lithium magnesium orthosilicate (Li2MgSiO4) [P21/c], T = 300 K
functional: r2SCAN
lattice heat conductivity: 11 W/m-K
lattice thermal conductivity κl in the absence of isotopic disorder: 11 W/m-K
lattice thermal conductivity at a grain size of 100 nm: 6.7 W/m-K
lattice contribution to the thermal diffusivity: 4.1 mm²/s
CV per unit volume: 2.64 MJ/(m³ K)
heat-capacity-weighted mean anharmonic linewidth relative to frequency (%): 1.6

Tm2Si2O7 [C2/m], at 600 K
functional: r2SCAN
phononic part of the thermal conductivity for heat flow along the crystallographic a axis: 5.3 W/m-K
κL along b: 3.2 W/m-K
κph ∥ c: 4.2 W/m-K

Mo2ZnO4 [Fd-3m], T = 300 K
functional: r2SCAN+U
lattice heat conductivity: 29 W/m-K
lattice thermal conductivity κl in the absence of isotopic disorder: 32 W/m-K
lattice thermal conductivity at a grain size of 100 nm: 14 W/m-K
lattice contribution to the thermal diffusivity: 11 mm²/s
CV per unit volume: 2.67 MJ/(m³ K)
heat-capacity-weighted mean anharmonic linewidth relative to frequency (%): 0.57

VAlY3S7 [P63], T = 600 K
functional: r2SCAN
lattice heat conductivity: 1.2 W/m-K
lattice thermal conductivity κl in the absence of isotopic disorder: 1.2 W/m-K
lattice thermal conductivity at a grain size of 100 nm: 1.0 W/m-K
lattice contribution to the thermal diffusivity: 0.61 mm²/s
CV per unit volume: 1.95 MJ/(m³ K)
heat-capacity-weighted mean anharmonic linewidth relative to frequency (%): 3.4

AuCaAs [P63/mmc], T = 300 K
functional: r2SCAN
remark: metallic, and in good metals electrons carry most of the heat; the lattice part leaves out scattering by electrons, so may be too high
lattice heat conductivity: 1.8 W/m-K
lattice thermal conductivity κl in the absence of isotopic disorder: 1.8 W/m-K
lattice thermal conductivity at a grain size of 100 nm: 1.3 W/m-K
lattice contribution to the thermal diffusivity: 0.99 mm²/s
CV per unit volume: 1.79 MJ/(m³ K)
heat-capacity-weighted mean anharmonic linewidth relative to frequency (%): 3.5

HgBeTe2 [Pna21], at 300 K
functional: r2SCAN+rVV10
phononic part of the thermal conductivity for heat flow along the crystallographic a axis: 1.3 W/m-K
κL along b: 1.5 W/m-K
κph ∥ c: 1.6 W/m-K

WMoSeS3 [P3m1], at 300 K
functional: r2SCAN+rVV10
lattice heat conductivity: 74 W/m-K
lattice thermal conductivity κl in the absence of isotopic disorder: 92 W/m-K
lattice thermal conductivity at a grain size of 100 nm: 24 W/m-K
lattice contribution to the thermal diffusivity: 39 mm²/s
CV per unit volume: 1.91 MJ/(m³ K)
heat-capacity-weighted mean anharmonic linewidth relative to frequency (%): 0.19

ZrU2S5 [Pnma], T = 600 K
functional: r2SCAN
phononic part of the thermal conductivity for heat flow along the crystallographic a axis: 0.89 W/m-K
κL along b: 1.5 W/m-K
κph ∥ c: 1.1 W/m-K